When ScGaO3 (space group No. 12) is calculated with an optimally tuned hybrid with spin-orbit coupling, the calculated energy gap is 6.28 eV.
When Cs2SnGeI6 (space group No. 38) is calculated with HSE06 with spin-orbit coupling, the αR (CBM, HSE06) is 2.01 eV Å, the fraction of the CBM spin texture along a single axis (HSE06) is 100 %, the overall weight of one spin axis in the CB-edge spin texture with the HSE06 hybrid functional is 80 %, the HSE06 VBM valley splitting is 0.000 meV and the HSE06 lowest direct band gap minus fundamental band gap, both including spin–orbit coupling is 0.01 eV.